Computed values

| crystal | symmetry | functional | result |
|---|---|---|---|
| Ca3SeS2 | Immm | DFT (r2SCAN) | energy separation ΔE to the next valence band 0.00 eV |
| BaPdZnSn2 | I-4m2 | DFT (r2SCAN) | average interband ε₂ between 800 and 2500 nm 16 |